DFT results

- monoclinic SbSe₂ in C2/m, no. 12, (0 0 1) facet: r²SCAN+rVV10 surface energy 0.21 J/m2
- tetragonal Fe₂SnS₄ in P-42m, no. 111, (1 0 0) facet: r2SCAN surface energy 0.50 J/m2